DFT results

ωB97X-D3(BJ) gives the product complex (PC) of the gas-phase ligand-exchange reaction HfI4 + Al(N(CH3)2)3 ⟶ Hf(N(CH3)2)I3 + Al(N(CH3)2)2I (singlet state) a distance between the Al and I atoms that become bonded in the reaction of 2.50 Å and a Mayer bond order of the new Al–I bond made by the reaction of 1.16.